Simulation summary

CoFeCaSi2 (No. 119) | r²SCAN | net spin moment 0.00 μ_B/atom
CdF$_{6}$Np (Fm$\bar{3}$m) | r2SCAN+U | net spin moment 0.38 μ_B/atom